Simulation summary

formula; space group; case; theory; coherence length without defects in r2SCAN, with any correction for spin-orbit coupling [nm]; spread of the superconducting gap over the Fermi surface in r2SCAN, with any correction for spin-orbit coupling [%]; product of λ and the phonons' mean square energy in r2SCAN, with any correction for spin-orbit coupling [meV²]
monoclinic LiSn4Se5; C2/m; spin-orbit: if heavy; Eliashberg theory (on r2SCAN's linear response, with PBEsol's spin-orbit correction); 57; 28; 97